compound & case & functional & spin multiplicity of the ground state \\
\hline
gaseous Rh(NH2) & name: amidorhodium & ωB97M-V//ωB97X-D3(BJ) & 3 \\
gaseous Ir(acac)(cod)⁺ & cation of: (acetylacetonato)(1,5-cyclooctadiene)iridium & ωB97M-V//ωB97X-D3(BJ) & 2 \\